Simulation summary

Compound, Symmetry, Case, Functional, Remark, Result
regular Si atom (as a self-trapping site) near the interface of amorphous HfO2 on amorphous SiO2, -, "2.9 Å into the amorphous SiO2 from interface 1, at a site bonded to 4 O, Fermi level at the VBM of amorphous HfO2", r2SCAN meta-GGA, one site in one model; not checked against measurements, formation energy from the neutral site as built (charge 0) 0.00 eV; formation energy from the neutral site as built (charge -1) 5.36 eV
the reaction Al(CH3CH(CH2)CH3)(MeCp)* → Al(CH3CH(CH2)CH3)* + (MeCp)* on Al-terminated D023-ZrAl3(110), -, -, optB88-vdW//rev-vdW-DF2, "the same calculation in rev-vdW-DF2 missed its lab check; no saddle, as the path falls straight to the products; the top lies below the separated reactants or products", energy of the proposed path's top above the adsorbed reactant -0.08 eV
interstitial-type O defect near the boundary of non-crystalline Al2O3 on non-crystalline InGa3Zn2O8, -, "depth 5.8 Å in amorphous InGa3Zn2O8 measured from interface 1, 1 O bonds in the +2 charge state, 1 Ga + 2 In + 1 Zn bonds in the -2 charge state", HSE06 hybrid DFT, one site in one model; this method missed its lab check, isotropic O-17 hyperfine coupling of the atom with the most spin (charge state +1) -50.3 MHz
amorphous In-Ga oxide (In:Ga = 3:1), -, "Ga atom (bonded to 5 O; 2.40 Å from the defect) at interstitial H (charge +1; as a hydroxyl; nearest metals Ga at 2.4 Å, In at 2.6 Å, In at 2.7 Å, In at 2.9 Å and In at 3.1 Å)", r2SCAN meta-GGA, "not checked against measurements; a learned potential made the glass; without the cell's charged background, about 0.2 eV higher per unit of positive charge; with the core hole its sign may differ", initial-state Ga 1s binding-energy shift (relative to its element's mean in the defect-free film) 0.01 eV; initial-state Ga 1s binding-energy shift (relative to the same atom without the defect) 0.10 eV
hafnium zirconium oxide HfZrO4, Pc, "Co_Hf, polar orthorhombic phase, Hf and Zr in alternate (001) planes, charge +1, spin 1, about C1 symmetry, nucleus: O with 1 Co at 1.94 Å, 1 Hf at 2.07 Å and 1 Zr at 2.20 Å, 1.94 Å from the atom with the most spin", r2SCAN on HSE06 geometries, "a lower, rearranged state exists; the ground state is unsure; in a test radical the isotropic part was over 25% off the all-electron value", isotropic ¹⁷O hyperfine coupling a -8.40 MHz; axial ¹⁷O hyperfine coupling b (A∥ = a + 2b) -8.13 MHz
"CH2(ads) → CH(ads) + H(ads) on TaSi2(10-12) (Si termination, Si precoverage 15.7 nm⁻²)", -, surface cell area 1.53 nm², RPBE//rev-vdW-DF2, "not checked against measurements; the surface itself rearranges; the layer rearranges into a higher form than its reference, and a lower one may exist; an adsorbed state may be short-lived; the layer has a lower arrangement that the search missed; the layer is metastable", reaction energy (each species adsorbed separately) 0.43 eV
gaseous RhCp(OH2), -, name: aqua(cyclopentadienyl)rhodium, G0W0@ωB97X-D3(BJ)//ωB97X-D3(BJ), not checked against measurements, "binding energy of occupied level 1 (counted from the highest, with levels of like energy grouped) 6.2 eV; binding energy of occupied level 2 (counted from the highest, with levels of like energy grouped) 6.9 eV; binding energy of occupied level 3 (counted from the highest, with levels of like energy grouped) 7.4 eV; binding energy of occupied level 4 (counted from the highest, with levels of like energy grouped) 7.8 eV; binding energy of occupied level 5 (counted from the highest, with levels of like energy grouped) 8.0 eV; binding energy of occupied level 6 (counted from the highest, with levels of like energy grouped) 8.7 eV"
the gas-phase dissociative ionization e⁻ + RhCp(vtms) → RhCp + SiMe3(vinyl)⁺ + 2 e⁻, -, vtms: vinyltrimethylsilane, r2SCAN-D4//ωB97X-D3(BJ), not checked against measurements, thermochemical threshold energy at 0 K 11.30 eV
"Lu-substituted Pbca ZrO2 (antipolar orthorhombic), Lu/(all cations) = 6.25%, compensating O vacancy site fraction = 1.56%", -, "epitaxially strained to the (111) plane of the polar phase at 0% biaxial strain, in its own lowest-energy orientation, single Zr30Lu2O63 SQS", DFT-LDA, not checked against measurements, energy relative to the polar Pca21 film -9.2 meV per formula unit
gaseous GeH3(NHtBu), -, name: (tert-butylamino)germane, binary-encounter-Bethe (BEB) theory on G0W0 levels//ωB97X-D3(BJ), not checked against measurements, electron energy at the peak of the ionization cross section 70 eV
4H-SiC, P63mc, "Be_Si-Ti_Si, lowest-energy configuration for each charge state", HSE06 hybrid DFT, not checked against measurements, "change in formation energy at a hydrostatic volume change of -1.5% (charge -2, Fermi level at the valence band top) 93 meV; change in formation energy at a hydrostatic volume change of +1.5% (charge -2, Fermi level at the valence band top) -95 meV; change in formation energy at -2% biaxial strain in the (001) plane (charge -2, Fermi level at the valence band top) 162 meV; change in formation energy at +2% biaxial strain in the (001) plane (charge -2, Fermi level at the valence band top) -587 meV; change in formation energy at -1% strain under uniaxial stress along [100] in the most favourable orientation (charge -2, Fermi level at the valence band top) -74 meV; change in formation energy at +1% strain under uniaxial stress along [100] in the most favourable orientation (charge -2, Fermi level at the valence band top) -161 meV"
isolated Pt_ad on H:Si(100)-(2×1) (one Si–H bond per dimer atom), -, -, DFT (PBEsol), "the same calculation in r2SCAN+rVV10 missed its lab check on metal adatoms; the adatom is metastable, as it's lower once it enters or rearranges the surface", adsorption energy from the free atom (negative if bound) -5.610 eV
"cleavage of hydrogen from surface-bound C2H5, with CH3CH and H both staying adsorbed, on Ni2Al3(10-11) terminated by aluminum", -, -, rev-vdW-DF2, not checked against measurements, reaction energy (each species adsorbed separately) 0.01 eV
amorphous In-Ga-Zn oxide (In:Ga:Zn = 2:2:1), -, "O atom (neighbours Zn at 1.93 Å (which has 5 O), In at 2.13 Å (5 O), In at 2.23 Å (6 O), In at 2.61 Å (6 O)), defect-free, quenched sample 8, 1 eV broadening, energy scale calibrated to ZnO's measured peak", r2SCAN with a full core hole, such values missed their lab check; a learned potential made the glass, peak energy of the O K-edge absorption (5th of 5 peaks) 546.5 eV
hydroxylated m-HfO2(-111) with terminal and bridging OH coverages of 2.3 and 2.3 nm⁻², -, "I atom (bonded to Si, and to Hf of the surface) of intact adsorbed SiI4, surface coverage 0.76 nm⁻²", r2SCAN ΔSCF on r2SCAN+rVV10 geometries, "not checked against measurements; partly dissociated, with a bond stretched by over 18%; at best metastable, as a reacted form is lower", core-level I 3d5/2 binding-energy shift (relative to I bonded to Si in gaseous SiI4) -1.70 eV; initial-state part of the I 3d5/2 shift (relative to I bonded to Si in gaseous SiI4) -0.59 eV; final-state (screening) part of the I 3d5/2 shift (relative to I bonded to Si in gaseous SiI4) -1.11 eV
Ge4Se3S, P-1, "P_S, chemically ordered alloy", r2SCAN+rVV10 with HSE06 band edges + a hydrogenic model with r2SCAN's band mass, this method missed its lab check, transition level above valence band (0/-1) 0.04 eV; transition level below conduction band (0/-1) 1.41 eV
F-covered AlN(0001) (3 F per 4 topmost Al), -, "surface Al atom (bonded to 3 N, and to F of the adsorbate; 1.8 Å below the adsorbate-free surface's top heavy atom) beside intact adsorbed HF, surface coverage 1.00 nm⁻²", PBEsol ΔSCF on r2SCAN+rVV10 geometries, "its lab check passed, but had no case like this; the slab has an unscreened polarization field; partly dissociated, with a bond stretched by over 18%; the slab's own field lowers the top's lines by roughly 0.55 eV against the substrate's; its calibration, in a metal, may not carry over; a bond of the surface opens", "core-level Al 2p3/2 binding energy (from the vacuum level of the adsorbate-free surface, calibrated to one measured line) 80.27 eV"
beta-Si3N4, P63/m, "Mg on Si's site next to P on Si's site, in its lowest form at each charge", r2SCAN meta-GGA, one charge would lose its carrier to a band; not checked against measurements, transition level above valence band (+1/0) -0.13 eV; pressure coefficient of the transition level's height above the valence band (+1/0) 0 meV/GPa; pressure coefficient of the transition level's depth below the conduction band (+1/0) 15 meV/GPa
In-Ga-O in the amorphous phase (In:Ga at. ratio 1:1), -, "Ga atom (bonded to 4 O; 3.17 Å from the defect) at an O vacancy (charge +2; the missing O was bonded to 3 Ga; nearest metals Ga at 2.0 Å, Ga at 2.2 Å, Ga at 2.3 Å, Ga at 3.2 Å and In at 3.5 Å)", r2SCAN meta-GGA, "such values missed their lab check; a learned potential made the glass; the sign means little, as η is near 1", quadrupole coupling C_Q of ⁷¹Ga -9.9 MHz; field-gradient asymmetry η 0.97
SiO2 on (110) silicon, -, "Si atom (bonded to 1 H at 1.60 Å, 1 O at 1.61 Å and 2 Si at 2.29 to 2.33 Å; bonded to the added H; 1.2 Å into the Si from the interface) at interstitial H (charge +1; 1.7 Å into the Si from the interface) in a stack", HSE06 ΔSCF, atoms' shifts narrowly missed their lab check; one small model of the interface; the frozen core made Si's shifts 12% too large in test molecules, core-level Si 2p binding-energy shift (relative to the same atom without the defect) 1.41 eV
homogeneous gas-phase protolytic reaction between RuHF4 and H2 producing RuH2F3 and HF, -, -, PBE0-D3(BJ) on a saddle from the learned potential OrbMol-v2, not checked against measurements; DFT didn't confirm this saddle, "transition-state electronic energy relative to the separated reactants (quartet path, step 2 of 2) 127.8 kJ/mol"
"rearranged form of fluorinated α-Al2O3(1-102), with terminal F and bridging F, after replacing 0.8 O per nm² by 2 F each", -, 1.22 nm² surface cell, r2SCAN+rVV10, "a rebuilt layer, which a real surface needn't reach; from a provisional projection", "mean ICOHP of the intact back bonds to F, O before the modification (surface Al bonded to 1 F of the added atoms) -5.13 eV; mean ICOHP of the intact back bonds to F, O after the modification (surface Al bonded to 1 F of the added atoms) -4.70 eV"
"amorphous mixed oxide of indium, gallium and zinc in the atomic proportions 1:1:2", -, "O atom (bonded to 1 In, 1 Ga and 1 Zn; 2.95 Å from the defect) at an O vacancy (charge +2; the missing O was bonded to 2 In, 1 Ga and 1 Zn; nearest metals In at 2.3 Å, Zn at 2.5 Å, Ga at 2.8 Å, In at 2.8 Å and Ga at 3.0 Å)", r2SCAN meta-GGA, such values missed their lab check; a learned potential made the glass, quadrupole coupling C_Q of ¹⁷O 4.44 MHz; field-gradient asymmetry η 0.14
gaseous Mg(NHMe)(NEtMe), -, name: (ethylmethylamido)(methylamido)magnesium, ωB97M-V//ωB97X-D3(BJ), -, change in the cation's energy on relaxing from the neutral's geometry -0.27 eV